Computed values

* electron-attachment-induced fragmentation of vapor-phase TiF$_3$Cl into TiF$_3$⁻ and neutral Cl: CCSD(T)//ωB97X-D3(BJ) (remark: not checked against measurements; some of this molecule's thresholds have a large triples correction; spin-contaminated) thermochemical threshold energy at 0 K 3.09 eV
* dissociation of an isolated CF₃OCHF₂ molecule into CF₃OCF₂ and H⁻ upon capture of a free electron, parent molecule: difluoromethyl trifluoromethyl ether: r²SCAN-D4//ωB97X-D3(BJ) (remark: not checked against measurements) thermochemical threshold energy at 0 K 3.52 eV
* the gas-phase dissociative ionization e⁻ + Fe(CO)2 → Fe(CO) + CO⁺ + 2 e⁻: r²SCAN-D4//ωB97X-D3(BJ) (remark: not checked against measurements; a ground state's spin is unsure) thermochemical threshold energy at 0 K 15.37 eV
* dissociative attachment process e + CHF$_2$CF$_2$CHF$_2$ → F⁻ + CHF$_2$CF$_2$CHF in the gas phase, parent molecule: 1,1,2,2,3,3-hexafluoropropane: B2GP-PLYP-D3(BJ)//ωB97X-D3(BJ) (remark: not checked against measurements) thermochemical threshold energy at 0 K 1.55 eV
* gas-phase DEA pathway of Ru(CO)$_3$(OH$_2$) with Ru(CO)$_2$(OH$_2$)⁻ as the ionic fragment and CO as the neutral fragment: PBE0-D3(BJ)//ωB97X-D3(BJ) (remark: not checked against measurements) thermochemical threshold energy at 0 K 0.87 eV
* dissociative (e,2e) ionization of gas-phase B(NH$_3$) to NH$_3$⁺ and neutral B: PBE0-D3(BJ)//ωB97X-D3(BJ) (remark: not checked against measurements; the neutral has a lower form) thermochemical threshold energy at 0 K 10.76 eV
* gas-phase electron-impact dissociative ionization e + SnCl$_2$I → SnCl$_2$⁺ + I + 2e: ωB97M-V//ωB97X-D3(BJ) (remark: not checked against measurements) thermochemical threshold energy at 0 K 10.63 eV
* gas-phase dissociative ionization e⁻ + YCl3(SMe2) → YCl3 + Me2S⁺ + 2 e⁻: B2GP-PLYP-D3(BJ)//ωB97X-D3(BJ) (remark: not checked against measurements) thermochemical threshold energy at 0 K 9.91 eV